Calculated properties

r2SCAN shifted to the HSE06 gap gives triclinic Am4 O12 Zr3 (P-1) a static refractive index n(0) of 2.10, an electronic part of the relative permittivity (ε_el) of 4.40, a n at 589 nm of 2.17, a long-wavelength refractive-index anisotropy of 0.103, a Δn at 589 nm of 0.155 and a V_d of 15. HSE06 hybrid DFT gives monoclinic Cs2 La1 S4 U1 (P2/m) a theoretical band gap E_g of 0.7 eV. HSE06 hybrid DFT predicts that CsNaAg2Cl4 (I222) has a theoretical band gap E_g of 3.2 eV. r2SCAN meta-GGA gives the 99Ru Mössbauer spectrum of monoclinic Gd2 Li1 O6 Ru1 (P2_1/c) a Ru Mössbauer shift δ (w.r.t. Ru metal) of 0.09 mm/s, an e²qQ for Ru of 0.14 mm/s, a principal component of the electric field gradient at the ruthenium site of 1.86 ×10²¹ V/m² and a Ru quadrupolar asymmetry parameter η_Q of 0.44. r2SCAN meta-GGA gives orthorhombic Dy2 Rh3 Si5 (Ibam) a g(E_F) of 0.38 per eV per atom. r2SCAN meta-GGA predicts that monoclinic Ca2 Pt1 Zn1 (P2_1/m) has a small-sphere absorption in water over the 400–700 nm range of 31 μm²/μm³ and a small-sphere absorption in water over the 700–1350 nm range of 8.0 μm²/μm³. r2SCAN meta-GGA gives triclinic I6 In1 O18 Rb3 (P-1) a m_e* of 0.87 m0. r2SCAN meta-GGA predicts that ZrRuSi (Pnma) has an imaginary part of the interband dielectric function at 3 eV of 16 and an imaginary part of the interband dielectric function at 5 eV of 11. r2SCAN meta-GGA gives Y2PdIn (P4/mmm) a real dielectric function ε_1(633 nm) of -0.24 and an imaginary relative permittivity (2nk) at 633 nm of 12. r2SCAN meta-GGA gives monoclinic Br2 Cu2 O6 Sr2 Te1 (P2_1/c) an elastic constant C11 of 64.3 GPa, an elastic constant C12 of 38.2 GPa, an elastic constant C13 of 21.7 GPa, an elastic constant C22 of 149 GPa, an elastic constant C23 of 49.1 GPa and an elastic constant C33 of 117 GPa. HSE06 hybrid DFT gives monoclinic F5 Sr1 Ti1 (C2/c) a largest absolute integrated magnetization in any Ti atomic sphere of 0.70 μB. r2SCAN meta-GGA predicts that tetragonal B2 Fe1 Ru5 Y2 (P4/mbm) has an orbital-resolved DOS at E_F for Y 4d (eV⁻¹ per Y atom) of 0.28, an orbital-resolved DOS at E_F for Fe 3d (eV⁻¹ per Fe atom) of 0.42, an orbital-resolved DOS at E_F for Ru 4d (eV⁻¹ per Ru atom) of 1.02 and an orbital-resolved DOS at E_F for B 2p (eV⁻¹ per B atom) of 0.23.